r²SCAN+rVV10 run on antiparallel bilayer of PtS2 on H-MoTe2 with its upper layer shifted 1/6 of the cell's long diagonal from AbA AcB stacking, sites lettered from the bottom, anions in capitals, strained to a common lattice, AbA BaC is at 1/3 (remark: not checked against measurements) finished: energy relative to AbA BaC stacking = 57.66 meV per unit cell, interlayer spacing between the facing atomic planes = 3.658 Å, electrostatic potential step (vacuum above minus below) = -174.9 mV
LDA run on antiparallel bilayer of MgCl2 on H-MoTe2 midway between AbA BaC and AbA CbA stacking, stacking listed bottom to top, anions in uppercase, layers strained to a common in-plane lattice constant (remark: not checked against measurements) finished: energy relative to AbA BaC stacking = 13.41 meV per unit cell, interlayer spacing between the facing atomic planes = 3.443 Å, electrostatic potential step (vacuum above minus below) = 159.1 mV
HSE06-D3(BJ) on r²SCAN+rVV10 geometries run on a bilayer of PtSSe (S-Pt-Se from the bottom) on H-MoTe2 midway between AbA BaC and AbA CbA stacking, sites lettered from the bottom, anions in capitals, strained to a common lattice (remark: not checked against measurements; sensitive to the layer spacing, which this method didn't relax) finished: energy relative to AbA BaC stacking = 33.72 meV per unit cell